Simulation summary

HSE06 gives the (11-20) surface of PdAuCuSn2 in P3m1 (4.4 Å film) (remark: doubtful) a WF of 4.19 eV.

PBEsol predicts that hexagonal Sc4SnBiN2(11-20) surface in P-6m2, hexagonal (8.3 Å thick) has a WF of 3.51 eV.